{"compound": "indium gallium aluminum phosphide (In2GaAl2P5)", "space_group": "I-4m2, tetragonal", "method": "GGA-PBEsol", "formation energy [eV per atom]": -0.38}
{"compound": "scandium chromium carbide (ScCr4C4)", "space_group": "I4/m, tetragonal", "system": "under 6 GPa", "method": "PBEsol+DMFT", "calculated band gap [eV]": 0.00}